Calculated properties

FeB-type hafnium monoboride (Pnma, no. 62) by r2SCAN → formation energy -0.8 eV/atom [lab value: HfB (phase not stated): formation enthalpy -47 kcal/mol (298 K)]
FeNi3Al2Si2 (P21, no. 4) by r2SCAN → formation energy -0.5 eV/atom
10H-zinc(II) sulfide by PBE → formation energy -0.8 eV/atom [lab value: ZnS (sphalerite, F-43m): formation enthalpy -204.1 kJ/mol (298.15 K)]
KAu2Zn2 (P-3m1, no. 164) by r2SCAN → formation energy -0.1 eV/atom
BaThAt6 (P-31c, no. 163) by r2SCAN → formation energy -1.4 eV/atom
Na2MnIrO6 (P21/c) by r2SCAN → formation energy -1.5 eV/atom
MnSbF8 (Pbam, no. 55) by r2SCAN+U+rVV10 → formation energy -2.5 eV/atom
KMg2AlS4 (I-42m) by HSEsol → formation energy -1.4 eV/atom
Ba4NI3Cl2 (P1, no. 1) by r2SCAN+rVV10 → formation energy -2.1 eV/atom
Na2CaSe2 (Pbcn, no. 60) by r2SCAN → formation energy -1.6 eV/atom
FeOCl-type titanium nitride bromide by r2SCAN → formation energy -1.6 eV/atom
BaAs2 (Pc) by r2SCAN+rVV10 → formation energy -1.0 eV/atom